Calculated properties

| Formula | Space group | Method | Remark | E_mix (ref. TiNiSn and ZrNiSn, both F-43m) [meV atom⁻¹] |
|---|---|---|---|---|
| tetragonal intermetallic ZrTiNi2Sn2 | P-4m2 | LAK | doubtful: it includes the strain energy of another functional's geometry | 18.41 |